a bilayer of BiTeCl (Te-Bi-Cl from the bottom) midway between AbC AcB and AbC BaC stacking (stacking sequence read from the bottom up, capital letters denote anions) was studied in optB86b-vdW (remark: not checked against measurements; sensitive to the choice of valence shells), where its stacking energy with respect to AbC AcB equals 18.52 meV per unit cell and its vdW gap d_vdW (atomic plane to atomic plane) equals 3.155 Å.